Computed values

| crystal | space group | theory | result |
|---|---|---|---|
| Y2Ni5Zn5 | Pmmm | DFT-r2SCAN | mean Bader basin volume (Y) 15.3 Å³; mean Bader basin volume (Ni) 14.5 Å³; mean Bader basin volume (Zn) 14.7 Å³ |
| BaLa2PtO5 | #127 | DFT-r2SCAN | mean Bader basin volume (Ba) 23.6 Å³; mean Bader basin volume (La) 17.3 Å³; mean Bader basin volume (Pt) 19.1 Å³; mean Bader basin volume (O) 12.9 Å³ |
| Na2InGaO4 | #10 | DFT-r2SCAN | mean Bader basin volume (Na) 7.8 Å³; mean Bader basin volume (In) 11.5 Å³; mean Bader basin volume (Ga) 7.6 Å³; mean Bader basin volume (O) 14.0 Å³ |
| ErPdSi | Pmmn | DFT-r2SCAN | mean Bader basin volume (Er) 15.1 Å³; mean Bader basin volume (Pd) 21.2 Å³; mean Bader basin volume (Si) 18.3 Å³ |
| Mg4Ag3In | P4/mmm | DFT-r2SCAN | mean Bader basin volume (Mg) 6.5 Å³; mean Bader basin volume (Ag) 30.6 Å³; mean Bader basin volume (In) 34.4 Å³ |
| CsIClF | #160 | r²SCAN+rVV10 | mean Bader basin volume (Cs) 37.1 Å³; mean Bader basin volume (I) 38.0 Å³; mean Bader basin volume (Cl) 30.2 Å³; mean Bader basin volume (F) 18.6 Å³ |
| In3Sn4Te8 | #12 | r²SCAN+rVV10 | mean Bader basin volume (In) 22.4 Å³; mean Bader basin volume (Sn) 24.3 Å³; mean Bader basin volume (Te) 38.0 Å³ |
| Ca2YPaO6 | #146 | DFT-r2SCAN | mean Bader basin volume (Ca) 12.3 Å³; mean Bader basin volume (Y) 12.8 Å³; mean Bader basin volume (Pa) 16.0 Å³; mean Bader basin volume (O) 15.9 Å³ |